crystal	space group	system	functional	result
As1 K2 Na1	P63/mmc	-	PET-MAD-S 1.6 (machine-learned potential)	average volume per atom 32 Å^3/atom
La2MnCoSi2	P-4m2	+3.6% uniaxial strain along [110]	MACE-MPA-0 (machine-learned potential)	energy difference ΔE with respect to the unstrained lattice 8.338 meV atom⁻¹; tension-positive uniaxial stress 3.576 GPa
LiCuIBr	P3m1	-	GW (G0W0 from PBE)	calculated band gap 2.8 eV
GaAlNP	R3m	at 10 GPa	PBE	average volume per atom 15 Å^3/atom